[PBEsol] KMnS2 in No. 119 (remark: not the ground state): density of electronic states g(E) within roughly 0.2 eV on either side of the Fermi level = 0.396 states/eV per atom, ⟨vF⟩ = 3.146 10⁵ m/s, electron spin polarization in an energy window around EF = 96.06 %, maximum spin magnetic moment on a single atom = 3.449 μB
[r²SCAN+D3(BJ)] C5P4 in No. 161 (remark: without LO-TO splitting): highest phonon wavenumber at q = 0 (without LO–TO splitting) = 1557 1/cm